At the rev-vdW-DF2 level, an ordered monolayer of the thiol C4H10S (R-SH → RS* + ½ H2, R = butyl) on bare Re(0001) (5.08 molecules per nm², 1 per cell) (remark: not checked against measurements) shows a ΔE_rxn per molecule (vs uncoated surface + gas, negative if favourable) of -2.23 eV, a grafting energy per unit area from the vapour onto the ungrafted surface (negative = favourable) of -11.3 eV/nm² and a substrate work function before coating of 5.28 eV.